Crystal; Symmetry; Case; Theory; Remark; Result
Sc4As3Se; P-6m2; -; DFT (PBEsol); -; "shear modulus 58 GPa; elastic modulus 143 GPa"
TmRh2Si; Cmcm; -; DFT (r2SCAN); -; formation energy from the elements -1.10 eV per atom
Ge3Si2; P41212; -; the study of doping limits (r²SCAN+rVV10, against HSE06's band edges); -; "p-type pinning energy relative to the VBM -0.61 eV; n-type Fermi-level limit below EC -0.40 eV; larger of the n-type and p-type doping limits -0.40 eV"
K3Zn3As2P; Cmcm; -; DFT (r2SCAN); -; V/N 25.5 Å³ per atom
TlCuMg17Cd5S24; P1; (001) face; DFT (r2SCAN); -; γ_surf 0.57 J/m²
CuAuO2; R-3m; -; DFT (r2SCAN); -; bulk modulus K 171 GPa
Ti3P-type Nb3Si; -; (130) face; DFT (r2SCAN); -; work function φ 3.89 eV
CaAlGeN3; P2_1; -; r²SCAN+rVV10; -; formation energy from the elements -1.15 eV per atom
cubic pyrochlore scandium digermanate; -; -; DFT (r2SCAN); -; low-frequency dielectric constant 28.3
RbKO; Pnma; -; the study of doping limits (r²SCAN, against HSE06's band edges); -; "p-type pinning energy relative to the VBM -0.20 eV; n-type Fermi-level limit below EC 1.36 eV"
BeGa2Se4; Pmn2_1; -; DFT (r2SCAN); -; r2SCAN-calculated ε_inf 6.61
Cu2SiSe2S; Cc; -; hybrid DFT (HSE06); -; formation energy from the elements -0.45 eV per atom
Co2TcO4(OH)3; R-3; -; r²SCAN+U+rVV10; -; "crystallographic density Dx 3.83 g/cm³; decomposition energy (negative if stable) 5 meV atom⁻¹"
CrHf2N4; P6_3/mmc; -; DFT (r2SCAN); the magnetic order is undecided; net spin moment 0.27 μB/atom
Rb2LiSc5Ta2W6O32; P2; -; hybrid DFT (HSE06); -; calculated bandgap energy 4.78 eV
Zr6In3C4; P6_3/mmc; -; DFT (r2SCAN); -; "crystallographic density Dx 6.94 g/cm³; decomposition energy (negative if stable) 23 meV atom⁻¹; cohesive energy Ec 6.34 eV per atom; density of states at the Fermi level 0.38 per eV per atom"